Computed values

Compound  Case  Method  Remark  Result
bcc Mo(110) / 9 atomic planes of O-terminated monoclinic MoO2(010) / bcc W(110) junction  layers named in order from the bottom, domain matching 12:3:12 in surface cells, strain within 3.8%, close-packed rows offset in azimuth by 12° then 12° relative to the preceding layer  r²SCAN + Landauer transport  this method missed its lab check on sharp joins of pure metals; an idealized interface; a layer is distorted or partly rebuilt; a lower structure may exist  area-normalized resistance 4.84 fΩ m²; R̄ (incident from bottom Mo) 85.4 %; ⟨R⟩ for electrons impinging from the top W lead 79.6 %; Landauer conductance per unit cross-sectional area 0.1703 ×10¹⁵ S/m²
OH-terminated m-HfO2(-111) (terminal OH: 2.3 nm⁻², bridging OH: 2.3 nm⁻²)  N atom (in C3H8HfN; bonded to 2 C and Hf) of the adsorbed product of the step O-H* + (O)2Hf(NEtMe)2* → (O)3Hf(NEtMe)* + HNEtMe (earlier: Hf(NEtMe)4 binds at O-H and loses NEtMe as HNEtMe, then the grafted group loses NEtMe as HNEtMe to another O-H), surface coverage 0.76 nm⁻²  r²SCAN ΔSCF on r²SCAN+rVV10 geometries  its lab check passed, but had no case like this; the product may have lower forms  binding energy E_b of the nitrogen 1s level with respect to the vacuum level of the surface without adsorbates (calibrated to one measured line) 402.84 eV
normal-density amorphous SiO2 generated by bond switching  one Kr atom, single-cell bottleneck in a ring containing 7 silicon and 7 oxygen atoms, center-to-nearest-atom distance 2.22 Å in the pristine glass, closest approach 2.69 Å between Kr and O  PBE0-D3(BJ) on r²SCAN+rVV10 geometries  the same calculation in r2SCAN+rVV10 missed its lab check on average over such films; the glass is a bond-switching model  gas permeation barrier, taken as the maximum insertion energy along the easiest path through the glass with respect to the free gas 2.02 eV; percolation barrier for diffusion through the glass, measured from the deepest site 2.34 eV
corundum (aluminium oxide)  Er atom occupying an Al lattice site (ErAl), best-case growth conditions for incorporation, μ_Er = -8.33 eV and μ_Al = -6.62 eV with the elemental standard states as zero  r²SCAN with HSE06 band edges  the guest's 4f shell is frozen; not checked against measurements  formation energy E_f of the defect with charge 0 for a Fermi level at the top of the valence band 2.83 eV; formation energy E_f of the defect with charge -1 for a Fermi level at the top of the valence band 11.36 eV; formation energy E_f of the defect with charge -2 for a Fermi level at the top of the valence band 19.54 eV; formation energy ΔE_f with the Fermi level at the center of the bandgap 2.83 eV